Calculated properties

When La5GaAl2 in I4/mcm, No. 140 is calculated with r²SCAN, the lattice parameter a is 8.676 angstrom and the lattice constant c is 12.78 angstrom.